Simulation summary

formula	space group	system	method	remark	result
the gas-phase dissociative ionization e⁻ + MoCl4(NMe2) → MoCl4⁺ + NMe2 + 2 e⁻	-	-	r2SCAN-D4//ωB97X-D3(BJ)	not checked against measurements	thermochemical threshold energy at 0 K 10.40 eV
amorphous InZnO_x (In/Zn = 5/1)	-	O atom (bonded to 3 In; 3.85 Å from the defect) at interstitial H (charge +1; as a hydroxyl; nearest metals In at 2.5 Å, In at 2.7 Å, In at 2.8 Å, In at 2.8 Å and In at 2.9 Å)	r2SCAN	such values missed their lab check; a learned potential made the glass	quadrupole coupling C_Q of ¹⁷O 5.12 MHz; field-gradient asymmetry η 0.21
monoclinic hafnium(IV) oxide	#14	interstitial N paired with Si replacing Hf, charge -1, at a 4-fold site of O, C1 symmetry	r2SCAN	-	mean distance from Si to 3 O neighbours (for the defect's Si) 1.664 Å; bond length N-O (at the defect) 1.449 Å; net spin moment 0 μB
clean C54-TiSi₂(001) surface	-	reaction Ru(acac)2(CO)2 → Ru(acac)(CO)2* + acac* (with further changes of bonds; Ru(acac)2(CO)2 = bis(acetylacetonato)dicarbonylruthenium), 1.57 nm² cell, gas at 10 Pa	transition-state theory on r2SCAN+rVV10	this method missed its lab check on sticking probabilities; a higher saddle may lie on the way; a lower, reacted state exists; crowded by its periodic images; includes a rearrangement of the surface; other bonds change too; the adsorbed molecule has a nearly broken bond; the slab has a lower form	Arrhenius activation energy of the reaction from the adsorbed state (250 °C) 1.27 eV; log10 of the prefactor of the reaction from the adsorbed state in s⁻¹ (250 °C) 14.9; log10 of the rate constant of the reaction from the adsorbed state in s⁻¹ (250 °C) 2.7; log10 of the forward rate per site in s⁻¹, ignoring the reverse reaction (250 °C) 2.7
indium monophosphide	-	P vacancy defect, net spin 0 μB at charge +1 and 1 μB at charge 0	HSE06	one charge is never the lowest (negative U); from an extrapolated curve; such barriers missed their lab check, and real ones can be far lower	classical capture barrier from the configuration-coordinate curves (hole capture at charge 0) 1.36 eV
amorphous In-Zn oxide (In:Zn = 1:3)	-	Zn atom (bonded to 3 O; to 4 O without the defect; 2.52 Å from the defect) at an O vacancy (charge +2; the missing O was bonded to 4 Zn; nearest metals Zn at 2.4 Å, Zn at 2.5 Å, Zn at 2.6 Å, Zn at 2.6 Å and Zn at 3.3 Å)	LAK on r2SCAN geometries	such values missed their lab check; a learned potential made the glass; includes a lasting rearrangement of the glass	quadrupole coupling C_Q of ⁶⁷Zn 54.9 MHz
aqueous cleavage of the Si-O bond of Si(CH2NH2)(OH)2-OSiH3 (a cluster model of a low-k film or a silane's monolayer) by HF with H3O⁺	-	3 further explicit waters, etchant at 1 mol/L, its parts already together, associative path	ωB97M-V/SMD//B3LYP-D4	this method missed its lab check	electronic energy of the product complex relative to the separated reactants -150.1 kJ/mol
CH₃OH surface species on NiSi(010) with Ni and Si in the outermost layer (axis lengths b < a < c)	-	-	detailed balance with unit sticking on rev-vdW-DF2	this method missed its lab check on binding energies	log10 of the desorption rate constant in s⁻¹ (200 °C) 7.6; log10 of the desorption rate constant in s⁻¹ (300 °C) 9.0; log10 of the desorption rate constant in s⁻¹ (400 °C) 10.0
fluorinated α-Al2O3(0001), with 15.3 F per nm²	-	ligand transfer F* + AlCl3 → Cl* + AlFCl2, which hands Cl to a top Al atom (originally bonded to 3 O and 3 F), 1.37 nm² cell	r2SCAN+rVV10	not checked against measurements; a surface atom is also pulled from its site	reaction energy (from the separated reactants to the adsorbed products, before desorption) 0.86 eV
gas-phase dissociative ionization e⁻ + Ir(Me-amd)(C2H4) → Ir(C2H4)⁺ + Me-amd + 2 e⁻	-	Me-amd: N,N'-dimethylacetamidinato	ωB97M-V//ωB97X-D3(BJ)	not checked against measurements	thermochemical threshold energy at 0 K 11.04 eV
gas-phase dissociation CF3C≡CH⁺ → CF3 + C2H⁺	-	parent molecule: 3,3,3-trifluoropropyne	ωB97M-V//ωB97X-D3(BJ)	not checked against measurements	dissociation energy at 0 K 5.30 eV
gas-phase dissociative electron attachment e⁻ + CuH(dmap) → Cu(dmap)⁻ + H	-	dmap: 1-dimethylamino-2-propoxo	B2GP-PLYP-D3(BJ)//ωB97X-D3(BJ)	not checked against measurements	thermochemical threshold energy at 0 K 1.30 eV
gaseous Sn(CF3)⁻	-	triplet, anion of: (trifluoromethyl)tin	ωB97X-D3(BJ)	-	Hirshfeld charge on the Sn atom -0.52 e; Hirshfeld charge on the trifluoromethyl ligand -0.48 e; Hirshfeld spin population on the Sn atom 1.86; Hirshfeld spin population on the trifluoromethyl ligand 0.14
monoclinic (P21/c) ZrO2 with Al on 3.12% of the cation sites and Ta on 3.12% of the cation sites	-	stress-free, one quasi-random Zr30AlTaO64 cell	PBEsol	not checked against measurements	shortest edge of the pseudocubic cell 5.112 Å; middle edge of the pseudocubic cell 5.182 Å; longest edge of the pseudocubic cell 5.295 Å
subsurface H interstitial at the Si-terminated TaSi₂(101̄2) surface	-	1.0 H atoms/nm², most stable site up to 2.15 Å deep	r2SCAN+rVV10 on rescaled rev-vdW-DF2 geometries	the same calculation in rev-vdW-DF2 missed its lab check on pure metals	absorption energy (H taken from gaseous ½ H2, negative if exothermic) 0.54 eV; energy relative to H on the surface 0.95 eV
amorphous InGaO_x (In/Ga = 1/1)	-	In atom (with a share of the trapped electrons; neighbours O at 2.08, 2.10 and 2.10 Å; nearest metal In at 2.83 Å; 3.16 Å from the defect) at an O vacancy holding one H (charge -1; as H on metal; the missing O was bonded to 2 In and 1 Ga; nearest metals Ga at 1.7 Å, In at 2.3 Å, In at 2.4 Å, Ga at 3.1 Å and In at 3.2 Å)	LAK on r2SCAN geometries	such values missed their lab check, which had only other elements; a learned potential made the glass; metals trap two of the electrons, and in HSE06 such forms are almost never as stable as charge +1	quadrupole coupling C_Q of ¹¹⁵In 325 MHz; field-gradient asymmetry η 0.19
one F atom replacing one O atom in amorphous In-Zn oxide (In:Zn atomic ratio 1:5)	-	at an O site originally bonded to Zn at 2.00 Å, Zn at 2.11 Å, In at 2.15 Å, In at 2.21 Å, Fermi level at the conduction band minimum, against ½F2 and ½O2	r2SCAN	a learned potential made the glass; not checked against measurements; one site in one model; in a larger cell the conduction band may take its electrons	formation energy (charge -1) 0.25 eV
gaseous Ti(hmds)(C5H5)Cl2	-	from the crystal with space group P-1, 2 formula units per primitive cell	rev-vdW-DF2	-	dipole moment 3.40 D; mean Ti-Cl bond length 2.257 Å; mean Ti-N bond length 1.904 Å; mean Ti-C bond length 2.400 Å
the aqueous cleavage of the Si-Si bond of SiH2(OH)-SiF3 (a cluster model of silicon) by OH⁻	-	3 further explicit waters, etchant at 1 mol/L, associative path	LC-ωPBE-D3(BJ)/SMD//B3LYP-D4	this method missed its lab check	Gibbs energy barrier at 25 °C (largest rise from the reactants or any minimum reached first) 48.7 kJ/mol; log10 of the Eyring rate per bond in s⁻¹ (25 °C, 1 mol/L of etchant) 4.3
wurtzite AlN with Be on 8.33% of the cation sites and O on 8.33% of the anion sites	-	stress-free, one quasi-random Al44Be4N44O4 cell, single domain	HSE06	the same calculation in r2SCAN+rVV10 missed its lab check	piezoelectric constant d33 5.4 pm/V; piezoelectric constant d31 -2.0 pm/V; piezoelectric constant d15 -2.1 pm/V; piezoelectric constant d33,f of a clamped film (along c) 4.34 pm/V
amorphous Ta₂O₅ surface bearing 4.7 OH groups per nm²	-	reaction [C5H7O2]* + Ru(tmm)(CO)3 → [C5H7O2]Ru(tmm)(CO)2* + CO (Ru(tmm)(CO)3 = tricarbonyl(trimethylenemethane)ruthenium) at a full inhibitor layer of acetylacetone (enol) (bound by Hacac + OH* → C5H7O2* + H2O; 3.1 per nm²), less one molecule per cell,, 1.27 nm² cell	rev-vdW-DF2//r2SCAN+rVV10	not checked against measurements; one patch of a glass that a learned potential made; the slab has a lower form	transition-state energy (relative to the separated reactants) 1.06 eV; activation barrier (from the adsorbed state) 1.83 eV; reaction energy (from the separated reactants to the adsorbed products) 0.59 eV; reaction energy (from the separated reactants to the separated products) 0.79 eV
interstitial H near the interface of HfO2/SiO2 on Si(110)	-	2.7 Å into the amorphous SiO2 from interface 4, the lower (110) face of Si against SiO2, bonded to 1 O at charge +1, bonded to 1 H at charge -1	r2SCAN	one site in one model; the defect moves or rebonds away from this site; its depth differs with its charge; the same calculation in HSE06 missed its lab check	transition level above valence band of Si (+1/-1) 0.52 eV
amorphous SiO2 with 4.1 OH per nm²	-	reaction AcOH → OAc* + H* (by O-H scission, opening one of the surface's Si-O bonds; AcOH = acetic acid), 1.45 nm² cell, gas at 10 Pa	transition-state theory on r2SCAN+rVV10	this method missed its lab check on sticking probabilities; a lower path may exist; one patch of a glass that a learned potential made; the slab has a lower form; with estimated vibrations	log10 of the prefactor of the reaction from the adsorbed state in s⁻¹ (250 °C) 12.2; log10 of the rate constant of the reaction from the adsorbed state in s⁻¹ (250 °C) -2.0
amorphous In-Ga oxide (In:Ga = 2:1)	-	hydroxyl's O at interstitial H (charge -1; with two electrons trapped on metals)	r2SCAN ΔSCF	a learned potential made the glass; some sites may ionize in a larger cell; some sites aren't minima in HSE06; some sites include a lasting rearrangement of the glass; most sites are probably less stable than at charge +1	scatter (1σ) of the core-level O 1s binding-energy shift (over 8 sites) 0.73 eV